## orthorhombic WMo3S8 (Pmm2), biaxially strained by +1.6% in the (001) plane
PET-OMat-S+D3(BJ) (machine-learned potential) results
strain energy per atom: 3.698 meV/atom
average in-plane normal stress (+ tensile, − compressive): 1.998 GPa

## tetragonal Nb2Zr2N3 (I4/mmm), +2.4% [110] uniaxial strain
PET-OMat-S (machine-learned potential) results
average volume per atom: 13 Å³ per atom

## CoCu (P-6m2)
CHGNet 0.3.0 (machine-learned potential) results
average volume per atom: 11 Å³ per atom

## rhombohedral Sn2BiTaO6 (R-3)
DFT-PBE results
average volume per atom: 15 Å³ per atom

## rhombohedral In4AlP3As2 (R3m)
PET-OMat-S (machine-learned potential) results
elastic stiffness coefficient c44: 26.76 GPa

## modified-fluorite ruthenium oxide
DFT-PBEsol results
formation energy per atom: -1.1 eV atom⁻¹
experiment: RuO2 (P42/mnm): formation enthalpy -72.8 kcal/mol (298 K)

## trigonal ScYAlN3 (P3m1)
WC results
theoretical bandgap: 0.3 eV

## ZrSSe, 2D form, biaxial strain ε_∥ = +1%
DFT (LDA) results
remark: doubtful
ionization energy: 5.8 eV